{"compound": "Ti3Nb3Au2", "space_group": "R32, no. 155", "method": "DFT-r2SCAN", "principal EFG component Vzz at the Au site [×10²¹ V/m²]": -1.23, "η of the EFG at Au": 0.00, "absolute value of eQV_zz/h at the gold nucleus [MHz]": 16.3, "highest-frequency Au NQR line [MHz]": 8.14}
{"compound": "Y2IrCu2", "space_group": "C2/c, no. 15", "method": "DFT-r2SCAN", "principal EFG component Vzz at the Ir site [×10²¹ V/m²]": 19.3, "η of the EFG at Ir": 0.37, "absolute value of eQV_zz/h at the iridium nucleus [MHz]": 381, "highest-frequency Ir NQR line [MHz]": 195}